Computed values

crystal & symmetry & theory & remark & heat of formation [eV per atom] & measured \\
\hline
CrRuCo4Al2 & R-3m & r2SCAN+rVV10 & doubtful: it includes the strain energy of another functional's geometry & -0.2 & - \\
MnRu & Imma & DFT (PBEsol) & - & 0.2 & - \\
A15 Mo3Ge & - & DFT (PBEsol) & - & -0.2 & formation enthalpy = -21 kJ/mol \\
Mg2CdH6 & Fm-3m & DFT-LDA & - & 0.2 & - \\
Sr2RuPt3Si4 & P-4m2 & r2SCAN meta-GGA & - & -0.9 & - \\
TiMoTaC3 & P3m1 & HSE06 hybrid DFT & doubtful: it includes the strain energy of another functional's geometry & -0.6 & - \\
Cd5Mg3Se6Te2 & R3m & PET-MAD-S 1.6 (machine-learned potential) & - & -1.0 & - \\
Mn4Fe2PtNi3 & P4mm & r2SCAN meta-GGA & doubtful: it relaxed to a cell whose proportions differ from the given one's by over 8% & -0.1 & - \\
CH6F6N3As & R-3m & r2SCAN+D3(BJ) & - & -1.3 & - \\
InNbPt2 & P4/mmm & RPA@r2SCAN & - & -0.6 & - \\
Rb3KNa2Li2Te4 & Fmm2 & HSE06 hybrid DFT & - & -1.1 & - \\
RuPtP & F-43m & RPA@r2SCAN & - & -0.4 & - \\